When a bilayer of GaSe-type Ga2SSe (S-Ga-Ga-Se from the bottom) on H-MoTe2 midway between AbA BccB and AbA CaaC stacking (sites lettered from the bottom, anions in capitals, strained to a common lattice) is calculated with rev-vdW-DF2 (remark: not checked against measurements; sensitive to the choice of valence shells), the energy relative to AbA BccB stacking is 22.48 meV per unit cell and the interlayer spacing between the facing atomic planes is 3.410 Å.